DFT results

## Li2AgBi [F-43m, No. 216]
DFT-r2SCAN results
D_calc: 7.00 g/cm^3
decomposition energy ΔEd (compound minus competing phases): 35 meV atom⁻¹
density of states at the Fermi level: 0.01 per eV per atom

## Ba3InS4Cl [I4/mcm]
DFT-r2SCAN results
D_calc: 4.48 g/cm^3
decomposition energy ΔEd (compound minus competing phases): -10 meV atom⁻¹
cohesive energy of the solid: 4.51 eV atom⁻¹

## V2MoN3 [P63/mmc, No. 194]
DFT-PBE results
D_calc: 7.31 g/cm^3
decomposition energy ΔEd (compound minus competing phases): 0 meV atom⁻¹
cohesive energy of the solid: 6.40 eV atom⁻¹
density of states at the Fermi level: 0.25 per eV per atom

## Pa2GeAsTe2 [P42/mmc, No. 131]
DFT-r2SCAN results
D_calc: 9.41 g/cm^3
decomposition energy ΔEd (compound minus competing phases): 4 meV atom⁻¹
cohesive energy of the solid: 4.97 eV atom⁻¹
density of states at the Fermi level: 0.61 per eV per atom

## Cs2AuSb [Cmcm]
DFT-r2SCAN results
D_calc: 5.70 g/cm^3
cohesive energy of the solid: 2.47 eV atom⁻¹

## Nb2OsB2 [P4/mbm]
DFT-PBE results
D_calc: 10.96 g/cm^3
decomposition energy ΔEd (compound minus competing phases): 33 meV atom⁻¹
cohesive energy of the solid: 7.58 eV atom⁻¹
density of states at the Fermi level: 0.49 per eV per atom

## PmCo5 [P6/mmm]
DFT-r2SCAN results
D_calc: 8.58 g/cm^3
decomposition energy ΔEd (compound minus competing phases): 7 meV atom⁻¹
density of states at the Fermi level: 0.91 per eV per atom

## Cu3AlS4 [Pmn21, No. 31]
r2SCAN+rVV10 results
D_calc: 4.06 g/cm^3
decomposition energy ΔEd (compound minus competing phases): 20 meV atom⁻¹
cohesive energy of the solid: 4.17 eV atom⁻¹
density of states at the Fermi level: 0.71 per eV per atom

## Sr3Co2O6 [Imm2]
r2SCAN+U results
D_calc: 5.29 g/cm^3

## Lu3AuN [Pm-3m, No. 221]
DFT-r2SCAN results
D_calc: 12.55 g/cm^3
decomposition energy ΔEd (compound minus competing phases): 108 meV atom⁻¹
cohesive energy of the solid: 5.39 eV atom⁻¹
density of states at the Fermi level: 0.88 per eV per atom

## CrPt3 [P63/mmc, No. 194]
DFT-r2SCAN results
D_calc: 17.72 g/cm^3
decomposition energy ΔEd (compound minus competing phases): 70 meV atom⁻¹
cohesive energy of the solid: 5.40 eV atom⁻¹
density of states at the Fermi level: 1.40 per eV per atom

## ordered Nb4Se0.5S0.5 [P4/nmm, No. 129]
r2SCAN+rVV10 results
D_calc: 7.88 g/cm^3
decomposition energy ΔEd (compound minus competing phases): 17 meV atom⁻¹
cohesive energy of the solid: 6.42 eV atom⁻¹
density of states at the Fermi level: 0.80 per eV per atom

## K4PdSe4S [Pmm2, No. 25]
r2SCAN+rVV10 results
D_calc: 3.75 g/cm^3
decomposition energy ΔEd (compound minus competing phases): 31 meV atom⁻¹
cohesive energy of the solid: 3.18 eV atom⁻¹

## Ca3PtI4 [P-3m1, No. 164]
rev-vdW-DF2 results
D_calc: 4.83 g/cm^3
decomposition energy ΔEd (compound minus competing phases): 91 meV atom⁻¹

## Na2ScInBr6 [Cmc21, No. 36]
r2SCAN+rVV10 results
D_calc: 3.81 g/cm^3
decomposition energy ΔEd (compound minus competing phases): 36 meV atom⁻¹
cohesive energy of the solid: 3.42 eV atom⁻¹

## Ca3Ir3ZnGe4 [R3m, No. 160], NSP calculation
DFT-r2SCAN results
D_calc: 7.95 g/cm^3
cohesive energy of the solid: 4.69 eV atom⁻¹
density of states at the Fermi level: 0.34 per eV per atom

## Ni2O2F [P-1, No. 2]
DFT-r2SCAN results
D_calc: 5.76 g/cm^3
cohesive energy of the solid: 4.54 eV atom⁻¹

## CaOsBH [P4/nmm, No. 129]
DFT-r2SCAN results
D_calc: 6.71 g/cm^3
decomposition energy ΔEd (compound minus competing phases): 35 meV atom⁻¹
cohesive energy of the solid: 5.13 eV atom⁻¹
density of states at the Fermi level: 0.38 per eV per atom

## RuPdGa2 [Fm-3m, No. 225]
DFT-r2SCAN results
D_calc: 10.38 g/cm^3
cohesive energy of the solid: 4.47 eV atom⁻¹
density of states at the Fermi level: 0.41 per eV per atom

## KNaPdO2 [Imm2, No. 44]
r2SCAN+rVV10 results
D_calc: 4.60 g/cm^3
decomposition energy ΔEd (compound minus competing phases): 55 meV atom⁻¹
cohesive energy of the solid: 3.63 eV atom⁻¹

## GdO [Fm-3m]
DFT-PBE results
D_calc: 9.75 g/cm^3
decomposition energy ΔEd (compound minus competing phases): 85 meV atom⁻¹
cohesive energy of the solid: 6.20 eV atom⁻¹
density of states at the Fermi level: 0.56 per eV per atom

## V8O7F2 [P-3m1, No. 164]
r2SCAN+U+rVV10 results
D_calc: 5.30 g/cm^3
decomposition energy ΔEd (compound minus competing phases): 24 meV atom⁻¹

## ScICl3 [C2/m]
r2SCAN+rVV10 results
D_calc: 2.75 g/cm^3
decomposition energy ΔEd (compound minus competing phases): 53 meV atom⁻¹
cohesive energy of the solid: 3.88 eV atom⁻¹

## CuTaO3 [C2/m]
DFT-r2SCAN results
D_calc: 6.69 g/cm^3
decomposition energy ΔEd (compound minus competing phases): 45 meV atom⁻¹
cohesive energy of the solid: 6.35 eV atom⁻¹

## Rb4RaU3O12 [Fmm2, No. 42], NSP calculation
r2SCAN+rVV10 results
D_calc: 6.32 g/cm^3
cohesive energy of the solid: 5.85 eV atom⁻¹

## ScBe2C2 [P-3m1, No. 164]
DFT-r2SCAN results
D_calc: 3.16 g/cm^3
density of states at the Fermi level: 0.319 per eV per atom

## Hf3Ir2 [P4/mbm, No. 127]
DFT-PBE results
D_calc: 15.86 g/cm^3
decomposition energy ΔEd (compound minus competing phases): 122 meV atom⁻¹
cohesive energy of the solid: 7.47 eV atom⁻¹
density of states at the Fermi level: 1.14 per eV per atom

## Sc4NiSi5 [Pmmn]
DFT-r2SCAN results
D_calc: 3.76 g/cm^3
decomposition energy ΔEd (compound minus competing phases): 7 meV atom⁻¹
cohesive energy of the solid: 5.23 eV atom⁻¹
density of states at the Fermi level: 0.40 per eV per atom

## RbI7 [R3m, No. 160], NSP calculation
DFT-r2SCAN results
D_calc: 2.59 g/cm^3
cohesive energy of the solid: 1.54 eV atom⁻¹

## Cs2AgV2O7 [Imm2]
DFT-r2SCAN results
D_calc: 3.23 g/cm^3
cohesive energy of the solid: 4.88 eV atom⁻¹

## LaCrTeO6 [P-31c, No. 163]
r2SCAN+rVV10 results
D_calc: 5.76 g/cm^3
decomposition energy ΔEd (compound minus competing phases): -24 meV atom⁻¹
cohesive energy of the solid: 5.46 eV atom⁻¹

## Sc5Sn3 [P63/mcm, No. 193]
DFT-r2SCAN results
D_calc: 5.15 g/cm^3
decomposition energy ΔEd (compound minus competing phases): -82 meV atom⁻¹
cohesive energy of the solid: 4.49 eV atom⁻¹
density of states at the Fermi level: 0.62 per eV per atom